Computed values

PBE0-D3(BJ) gives gaseous [MnCl2]2 (remark: a ground state's spin is unsure) a shortest Mn-Cl distance, centre to ligand of 2.183 angstrom, a max. Mn-Cl bond length (central atom to ligand) of 2.371 angstrom, a q_IAO of the central Mn of 1.25 e, a QTAIM charge on the central Mn of 1.35 e and a r(M···M) between the two central atoms of 3.203 angstrom.